formula & space group & case & functional & E$_{vac}$ − E$_F$ [eV] \\
\hline
Bi$_3$Sb$_2$Te$_2$ & C2/m, #12 & (100) slab, 7.2 Å film & DFT (PBEsol) & 3.92 \\